Computed values

Boltzmann equation in PET-MAD, on a structure that the potential relaxed and DFT didn't gives tetragonal ZnGeN₂ (P4̄m2) (temperature: 300) a share of the lattice thermal conductivity that is tunnelling between modes at 300 K by the Boltzmann equation in a learned potential of 0.13 %, a share of the heat-carrying phonons' scattering that is by four-phonon collisions at 300 K by the Boltzmann equation in a learned potential of 3.3 %, a free path beyond which half of the heat is carried at 300 K by the Boltzmann equation in a learned potential of 213.5 nm, a lattice thermal conductivity along a at 300 K by the Boltzmann equation in a learned potential of 75.82 W/(m K), a lattice thermal conductivity along b at 300 K by the Boltzmann equation in a learned potential of 75.82 W/(m K) and a lattice thermal conductivity along c at 300 K by the Boltzmann equation in a learned potential of 63.90 W/(m K). r²SCAN, for the best-conducting or the mean polarisation predicts that monoclinic Ca₇Nb₈O₂₄ (Pm) (wavelength: 633, thickness: 10) has an energy of the lowest plasmon for the best-conducting or the mean polarisation of 1.94 eV. r²SCAN gives orthorhombic BaSrHf₂O₆ (Pmn2₁) a volume of 14.2 Å³/atom. r²SCAN gives the (113) surface of Mg4Zr13O30 (P-1) (remark: perhaps lowered by a distortion) a surface energy of 0.91 J/m2. r²SCAN predicts that rhombohedral Ni₃CuAl₅ (R3m) has a net magnetic moment of 0.00 μB/atom. phonons alone in r²SCAN, at 300 K predicts that orthorhombic YSc₄O (Cmcm) has a mean free path of electrons at 300 K in r2SCAN, with any correction for spin-orbit coupling of 2.2 nm and a phonon-limited resistivity at 300 K in r2SCAN, with any correction for spin-orbit coupling of 113.17 μΩ cm. Boltzmann equation in r²SCAN gives monoclinic AgScTe₂ (C2/m) a share of the lattice thermal conductivity that is tunnelling between modes at 300 K by the Boltzmann equation in r2SCAN of 13.27 %, a ratio of the best direction's lattice thermal conductivity to the worst's at 300 K by the Boltzmann equation in r2SCAN of 1.48, a lattice thermal conductivity in its worst direction at 300 K by the Boltzmann equation in r2SCAN of 0.90 W/(m K), a mean width of the phonons, as a share of their frequency, at 300 K by the Boltzmann equation in r2SCAN of 6.56 % and a mean lattice thermal conductivity at 300 K by the Boltzmann equation in r2SCAN of 1.16 W/(m K). r²SCAN+rVV10 gives cinnabar-type HgSe (P3121) a formation energy of -0.25 eV/atom. When HgSe (F-43m) is measured, the formation enthalpy is -59.5 kJ/mol (298 K). r²SCAN predicts that orthorhombic TlPb₂InSe₄ (Cmmm) has a bulk modulus of 48 GPa. r²SCAN+U gives trirutile Ta₂VO₆ (temperature: 300) (remark: without scattering by spins) a lattice thermal conductivity in its best direction at 300 K by the Boltzmann equation in r2SCAN+U of 10.32 W/(m K), a mean lattice thermal conductivity with one isotope of each element at 300 K by the Boltzmann equation in r2SCAN+U of 9.92 W/(m K), a lattice thermal conductivity along a at 300 K by the Boltzmann equation in r2SCAN+U of 10.32 W/(m K), a lattice thermal conductivity along b at 300 K by the Boltzmann equation in r2SCAN+U of 10.32 W/(m K) and a lattice thermal conductivity along c at 300 K by the Boltzmann equation in r2SCAN+U of 9.06 W/(m K). GGA-PBEsol predicts that hexagonal V₂CTe (P6₃/mmc) has a formation energy of -0.34 eV/atom. TASK predicts that Cs5Ag2PO4 (P-42m) has a theoretical excess of the least direct gap over the band gap in TASK of 0.00 eV. r²SCAN+rVV10 gives monoclinic Ga₁₅P₅Se₁₁ (Cm) a volume of 23.0 Å³/atom. Boltzmann equation in the hybrid HSE06 predicts that orthorhombic SrSc₂O₄ (Cmcm) has a share of the lattice thermal conductivity that is tunnelling between modes at 300 K by the Boltzmann equation in HSE06 of 5.42 %, a ratio of the best direction's lattice thermal conductivity to the worst's at 300 K by the Boltzmann equation in HSE06 of 1.61, a lattice thermal conductivity in its worst direction at 300 K by the Boltzmann equation in HSE06 of 6.65 W/(m K), a mean width of the phonons, as a share of their frequency, in HSE06 at 300 K of 2.1 % and a mean lattice thermal conductivity at 300 K by the Boltzmann equation in HSE06 of 8.29 W/(m K). r²SCAN gives the (101) face of tetragonal LaZn₁₀Al (I4₁/amd) a surface energy of 1.14 J/m2. HSE gives orthorhombic Pb₂Bi₂Ti₄O₁₃ (Imm2) a theoretical least direct gap of 2.43 eV, a theoretical band gap with spin-orbit coupling of 1.79 eV, a density of 7.53 g/cm³ and an energy above competing phases of 53 meV/atom. DFT-LDA gives cubic Ir₂Si (Fm3̄m) a bulk modulus of 290 GPa. r²SCAN predicts that Rb6Cr7Te10 (Amm2) (temperature: 300) has a share of the heat-carrying phonons' scattering that is by four-phonon collisions at 300 K by the Boltzmann equation in r2SCAN of 19.0 % and a free path beyond which half of the heat is carried at 300 K by the Boltzmann equation in r2SCAN of 5.1 nm. DD-RSH-CAM gives orthorhombic LiVO₃ (Pbcn) a theoretical excess of the least direct gap over the band gap by DD-RSH-CAM of 0.00 eV. anisotropic Eliashberg theory in r²SCAN gives monoclinic NiPd₃Si₄ (P2₁/m) a superconducting temperature by anisotropic Eliashberg theory in r2SCAN of 0.2 K. r²SCAN gives trigonal ScAl₃N₃ (P3m1) a formation energy of -1.44 eV/atom. HSE predicts that tetragonal Ag₃AsS₄ (I4̄2m) has a formation energy of -0.16 eV/atom. r²SCAN with independent particles and HSE06's gap predicts that trigonal Mg₃As₂I₁₂ (P3̄) has a Abbe number of 9.9, a spread of the onset of absorption between polarisations of 0.03 eV, an electronic permittivity by independent particles of 4.43, a limiting solar efficiency of a film 500 nm thick of 2.1 % and an absorption coefficient at 589 nm of 0.00 per μm. r²SCAN+rVV10 predicts that monoclinic Li₂Sr₂Ca₂Ge₂Te₄Se₃ (Cm) has a lowest optical vibration at Γ of 20 cm⁻¹, a highest vibration at Γ, with the longitudinal shift of 354 cm⁻¹ and a mean frequency of the polar vibrations of 23 cm⁻¹. r²SCAN, from the optical spectrum predicts that trigonal Ba₅C₂₄F₈ (P3̄) has a plasma energy of the free electrons of 2.60 eV. r²SCAN gives V6PtZn (Pm-3) a volume of 13.6 Å³/atom. r²SCAN gives rhombohedral LiB (R3̄m) (spin-orbit: if heavy) a logarithmic mean energy of the phonons that couple in r2SCAN, with any correction for spin-orbit coupling of 28.1 meV, a London penetration depth without defects in r2SCAN, with any correction for spin-orbit coupling of 58 nm, a coherence length without defects in r2SCAN, with any correction for spin-orbit coupling of 79 nm, a spread of the superconducting gap over the Fermi surface in r2SCAN, with any correction for spin-orbit coupling of 194 %, a product of λ and the phonons' mean square energy in r2SCAN, with any correction for spin-orbit coupling of 2444 meV² and a thermodynamic critical field at 0 K of 55 mT. r²SCAN predicts that cubic V₃Cr₃C (Fd3̄m) has a density of 6.65 g/cm³, an energy above competing phases of 154 meV/atom, a cohesive energy of 4.68 eV/atom and a states at Fermi level of 0.24 per eV per atom. r²SCAN+rVV10 predicts that orthorhombic MgP₂ (Pna2₁) has a bulk modulus of 60 GPa. r²SCAN gives monoclinic Cs₂Cd₃Se₃S (C2) (non-spin-polarized) a volume of 32.3 Å³/atom. r²SCAN gives the (20-1) surface of LaB2N3 (P21) a surface energy of 1.07 J/m2. r²SCAN+rVV10 predicts that Pb7Bi4Te11Se2 (P-1) has a bulk modulus of 32 GPa.